{"compound": "CuNaO2", "space_group": "C2/m, No. 12", "system": "temperature: 300", "method": "r²SCAN+U", "lattice thermal conductivity along c at 300 K by the Boltzmann equation in r2SCAN+U [W/(m K)]": 7.48}
{"compound": "MgTi(BO3)2", "space_group": "R-3", "system": "temperature: 300", "method": "r²SCAN+U", "lattice thermal conductivity along c at 300 K by the Boltzmann equation in r2SCAN+U [W/(m K)]": 10.20, "ratio of the lattice thermal conductivity to the linear expansion at 300 K in r2SCAN+U [MW/m]": 1.86}